compound, space group, case, experiment, functional, result
SnSSe, -, sheet, -, WC, conduction band minimum below the vacuum level 5.29 eV
Ir₂Pt₂GeSi₃, Pm, +3% uniaxial strain along [100], -, r2SCAN meta-GGA, volume per atom 15.2 A^3/atom
AlB2-type MoB₂, -, -, "a = 3.05, c = 3.113 Å (AlB2 type), density = 8 g/cm³ (hexagonal)", r2SCAN meta-GGA, length of lattice vector a 3.020 Å; length of lattice vector c 3.327 Å; crystal density 7.431 g cm⁻³; average nearest-neighbor distance 1.966 Å; minimum distance from B to its nearest neighbors 1.744 Å; longest B–X distance (X = first-shell neighbor) 1.744 Å
WMoS2Se2, P3m1, -0.5% biaxial strain in the (0001) plane, -, GFN1-xTB (tight binding), hole eff. mass (directional harmonic avg.) 0.681 m₀; strain energy 0.525 meV per atom; direction-averaged in-plane stress σip (positive for tension) -0.957 GPa
Cu3Sn2Sb2, Cm, -, -, PET-OMat-S (machine-learned potential), formation enthalpy 0.04 eV atom⁻¹
Pb2ZrTiO6, Pmm2, -1% biaxial strain in the (100) plane, -, GGA-PBEsol, longest O–X distance (X = first-shell neighbor) 2.081 Å; ε⊥ (normal to the (100) plane) 0.759 %
LaMnCo, Imma, -3% biaxial strain in the (001) plane, -, GGA-PBE, DOS within ~0.2 eV of EF 0.926 states/eV per atom; spin polarization near the Fermi level -14.36 %; largest atomic spin magnetic moment 2.735 Bohr magnetons; strain energy 9.065 meV per atom; direction-averaged in-plane stress σip (positive for tension) -2.700 GPa
Sr₂PbO₄, Pbam, -, -, RPBE, electron band mass 0.39 m₀